{"compound": "vacuum-separated HfO2 (100) slab containing 6 cation planes and constructed from the non-centrosymmetric orthorhombic structure (space group Pca2_1)", "system": "polar axis c, 1×2 cell, bare, doped with 1 Nb for Hf and 1 N for O per 51 Å² cell, dopants in the middle layers", "method": "r2SCAN+rVV10", "remark": "not checked against measurements; the doped film is only metastable", "mean change on doping in the bond vectors of cation layer 1 (counted from the surface, mean of both faces) [Å]": 0.02, "mean change on doping in the bond vectors of cation layer 2 (counted from the surface, mean of both faces) [Å]": 0.04, "mean change on doping in the bond vectors of cation layer 3 (counted from the surface, mean of both faces) [Å]": 0.07}